Computed values

fluorinated rutile TiO2(110), with 5.2 terminal F and 5.2 bridging F per nm², C atom (bonded to 3 H and O) of intact adsorbed MeOH, coverage 0.87 per nm² by PBEsol ΔSCF on r2SCAN+rVV10 geometries (remark: its lab check passed, but had no case like this; one of several forms of this termination; the surface is metastable, as it has a lower form) => C 1s binding energy (referenced to the vacuum level of the adsorbate-free surface, calibrated to one measured line) 292.79 eV
hydroxylated (1̄11) face of monoclinic-phase HfO₂ bearing 2.3 terminal and 2.3 bridging OH groups per square nanometer, C atom (bonded to H, 2 C and Hf; one of 10 alike) of intact adsorbed HfCp2Me2, coverage 0.76 per nm² by PBEsol ΔSCF on r2SCAN+rVV10 geometries (remark: its lab check passed, but had no case like this) => C 1s binding energy (referenced to the vacuum level of the adsorbate-free surface, calibrated to one measured line) 290.07 eV
α-cristobalite SiO2(101) with 4.9 single silanols per nm², C atom (in a molecule with no bond to the surface; bonded to 2 H, C and Ru) of intact adsorbed RuCpEt(CO)2, coverage 0.61 per nm² by r2SCAN ΔSCF on r2SCAN+rVV10 geometries (remark: its lab check passed, but had no case like this) => C 1s binding energy (referenced to the vacuum level of the adsorbate-free surface, calibrated to one measured line) 289.67 eV
bare (001) surface of C54-TiSi₂, C atom (bonded to 2 F, and to 2 Si and 2 Ti of the surface) of intact adsorbed CF2, coverage 0.64 per nm² by PBEsol ΔSCF on r2SCAN+rVV10 geometries (remark: its lab check passed, but had no case like this; the thin slab distorts; the surface is metastable, as it has a lower form; at best metastable, as a reacted form is lower) => C 1s core-level binding energy relative to E_F (calibrated against one experimental peak) 287.22 eV
bare Si(111), with adatoms and rest atoms (2×2), C atom (in CH3; bonded to 3 H, and to Si of the surface) of reacted AlMe2Cl (split into CH3AlCl (on Si) and CH3 (on Si)), coverage 0.65 per nm² by PBEsol ΔSCF on r2SCAN+rVV10 geometries (remark: its lab check passed, but had no case like this; the real surface's full reconstruction is left out; other products may be lower) => C 1s binding energy (referenced to the vacuum level of the adsorbate-free surface, calibrated to one measured line) 289.00 eV
clean Mo(110), C atom (bonded to O and Cr; one of 3 alike) of intact adsorbed Cr(CO)6, coverage 0.89 per nm² by RPBE ΔSCF on r2SCAN+rVV10 geometries (remark: its lab check passed, but had no case like this) => C 1s core-level binding energy relative to E_F (calibrated against one experimental peak) 285.94 eV
Ru(0001), with a quarter layer of O in hcp hollows (2×2), C atom (bonded to 3 H and O) of intact adsorbed Hf(MeCp)2Me(OMe), coverage 0.57 per nm² by r2SCAN ΔSCF on r2SCAN+rVV10 geometries (remark: its lab check passed, but had no case like this; at best metastable, as a reacted form is lower) => C 1s core-level binding energy relative to E_F (calibrated against one experimental peak) 285.55 eV
clean Cu(111), C atom (in C2H6N; bonded to 3 H and N; one of 2 alike) of reacted Sn(NMe2)4 (split into C6H18N3Sn (on Cu) and C2H6N (on Cu)), coverage 0.67 per nm² by r2SCAN ΔSCF on r2SCAN+rVV10 geometries (remark: its lab check passed, but had no case like this; other products may be lower) => C 1s core-level binding energy relative to E_F (calibrated against one experimental peak) 284.95 eV
clean (010) face of orthorhombic NiSi (Pnma, shortest axis b), C atom (bonded to H and 2 C, and to Ni of the surface) of intact adsorbed CoCp2, coverage 0.89 per nm² by PBEsol ΔSCF on r2SCAN+rVV10 geometries (remark: its lab check passed, but had no case like this; the thin slab distorts; the surface is metastable, as it has a lower form; partly dissociated, with a bond stretched by over 18%; a bond of the surface opens) => C 1s core-level binding energy relative to E_F (calibrated against one experimental peak) 284.24 eV
adsorbate-free (100) surface of Si₀.₅Ge₀.₅ with p(2×2)-ordered tilted dimers, C atom (bonded to 3 C) of intact adsorbed Ru(EtCp)2, coverage 0.82 per nm² by r2SCAN ΔSCF on r2SCAN+rVV10 geometries (remark: its lab check passed, but had no case like this; one random arrangement of the alloy; partly dissociated, with a bond stretched by over 18%; less sure, as electrons probably drifted into a level that the hole pulls down) => C 1s binding energy (referenced to the vacuum level of the adsorbate-free surface, calibrated to one measured line) 289.15 eV
hydroxylated monoclinic ZrO2(-111), with 4.5 bridging OH per nm², C atom (in C4H11N2Zr; bonded to 2 H, N and Zr, and to Zr of the surface) of the adsorbed product of the step O-Zr(NMe2)3* → O-Zr(NMe2)(NMeCH2)* + HNMe2 (earlier: Zr(NMe2)4 binds at O-H and loses NMe2 as HNMe2), coverage 0.75 per nm² by HSE06 ΔSCF on r2SCAN+rVV10 geometries (remark: its lab check passed, but had no case like this; the product may have lower forms) => C 1s binding energy (referenced to the vacuum level of the adsorbate-free surface, calibrated to one measured line) 288.60 eV
clean AlN(101̄0), C atom (in C2H8NSi; bonded to 3 H and N; one of 2 alike) of reacted SiH3(NMe2) (split into C2H8NSi (on Al and N) and H (on Al)), coverage 1.08 per nm² by PBEsol ΔSCF on r2SCAN+rVV10 geometries (remark: its lab check passed, but had no case like this; other products may be lower) => C 1s binding energy (referenced to the vacuum level of the adsorbate-free surface, calibrated to one measured line) 291.18 eV
clean Pt(111), C atom (in C2H5Zn; bonded to 2 H, C and Zn) of the adsorbed product of the step ZnEt2 → ZnEt* + Et*, coverage 0.94 per nm² by PBEsol ΔSCF on r2SCAN+rVV10 geometries (remark: its lab check passed, but had no case like this; the program warned about the relaxation's electronic state; the product may have lower forms) => C 1s core-level binding energy relative to E_F (calibrated against one experimental peak) 282.85 eV
α-Al₂O₃(0001) after hydroxylation, with 5.1 OH/nm² in terminal and 5.1 OH/nm² in bridging positions, C atom (bonded to 3 H and C) of intact adsorbed EtOH, coverage 0.73 per nm² by HSE06 ΔSCF on r2SCAN+rVV10 geometries (remark: a bond of the surface opens) => C 1s binding energy (referenced to the vacuum level of the adsorbate-free surface, calibrated to one measured line) 291.42 eV
clean InP(110), C atom (bonded to H, O and 2 C) of intact adsorbed iPrOH, coverage 0.68 per nm² by HSE06 ΔSCF on r2SCAN+rVV10 geometries (remark: its lab check passed, but had no case like this) => C 1s binding energy (referenced to the vacuum level of the adsorbate-free surface, calibrated to one measured line) 291.88 eV
clean wurtzite ZnO(101̄0), C atom (in C3H9Si; bonded to 3 H and Si; C-Si 1.88 Å) of reacted SiMe3Cl (split into C3H9Si (on O) and Cl (on Zn)), coverage 0.75 per nm² by HSE06 ΔSCF on r2SCAN+rVV10 geometries (remark: its lab check passed, but had no case like this; other products may be lower) => C 1s binding energy (referenced to the vacuum level of the adsorbate-free surface, calibrated to one measured line) 289.49 eV